{"formula": "HfZrNi4", "sg": "F-43m, #216", "case": "point defect Ni_Zr[0], 24-atom cell", "xc": "rev-vdW-DF2", "density of states N(E) averaged over approximately EF ± 0.4 eV [states/eV per atom]": 0.843}